antiferrodistortive strontium titanium oxide, vanadium dopant on a Ti site, charge 0, spin 1/2, about C1 symmetry, nucleus: Ti with 6 O at 1.87 to 2.05 Å, 3.87 Å from the atom with the most spin, mean of 2 alike
functional: r2SCAN on HSE06 geometries
remark: hardly checked against measurements for such a metal; some of the distortion may be the host's own; in a test radical the isotropic part was over 25% off the all-electron value
isotropic hyperfine parameter a for ⁴⁷Ti: 0.97 MHz
A_dip(⁴⁷Ti) (A∥ = A_iso + 2A_dip): 0.31 MHz

monoclinic hafnium dioxide, nearest-neighbor Ti_{Hf}–Zr_{Hf} pair, charge -1, spin 1/2, about C1 symmetry, nucleus: Ti with 7 O at 2.03 to 2.32 Å, part of the defect and with the most spin
functional: PBEsol on HSE06 geometries
remark: transition-metal guests' couplings missed their lab check; much of the isotropic part may be the PAW potential's error; the orbital term is left out, and may be large
isotropic hyperfine parameter a for ⁴⁷Ti: 32.7 MHz

anatase titania, vanadium dopant on a Ti site, charge -1, spin 1, about C2v symmetry, nucleus: Ti with 6 O at 1.88 to 1.99 Å, 3.75 Å from the atom with the most spin, mean of 2 alike
functional: DD-PBE0 on HSE06 geometries
remark: hardly checked against measurements for such a metal
isotropic hyperfine parameter a for ⁴⁷Ti: 0.92 MHz
A_dip(⁴⁷Ti) (A∥ = A_iso + 2A_dip): 0.21 MHz

wurtzite AlN (P63mc), Ti on Al's site next to Zr on Al's site, charge +1, spin 1/2, about Cs symmetry, nucleus: Ti with 4 N at 1.94 to 2.07 Å, part of the defect and with the most spin
functional: PBEsol on HSE06 geometries
remark: transition-metal guests' couplings missed their lab check; much of the isotropic part may be the PAW potential's error; the orbital term is left out, and may be large
isotropic hyperfine parameter a for ⁴⁷Ti: 22.8 MHz

monoclinic gallia, nearest-neighbor Li_{Ga}–Ti_{Ga} pair, charge +2, spin 3/2, on the Ga site with 4 O at a mean 1.84 Å and the Ga site with 6 O at a mean 2.00 Å, about Cs symmetry, nucleus: Ti with 6 O at 1.88 to 2.13 Å, part of the defect, 3.65 Å from the atom with the most spin
functional: r2SCAN on HSE06 geometries
remark: transition-metal guests' couplings missed their lab check; the ground state is unsure; in a test radical the isotropic part was over 25% off the all-electron value
isotropic hyperfine parameter a for ⁴⁷Ti: 0.07 MHz
A_dip(⁴⁷Ti) (A∥ = A_iso + 2A_dip): -0.04 MHz

baddeleyite (zirconium oxide), nearest-neighbor N_{O}–Ti_{Zr} pair, charge 0, spin 1/2, on the O site with 3 Zr at a mean 2.09 Å, about C1 symmetry, nucleus: Ti with 6 O at 1.86 to 2.35 Å and 1 N at 1.96 Å, part of the defect, 1.96 Å from the atom with the most spin
functional: PBEsol on HSE06 geometries
remark: transition-metal guests' couplings missed their lab check; this charge is never the stable one; much of the isotropic part may be the PAW potential's error; the orbital term is left out, and may be large
isotropic hyperfine parameter a for ⁴⁷Ti: 3.36 MHz